DFT results

At the LDA level, In$_2$AlP$_2$Sb (I$\bar{4}$m2, tetragonal) shows a lowest q = 0 optical phonon frequency ν$_{opt}$ (minus sign if imaginary) of 43.66 cm^-1.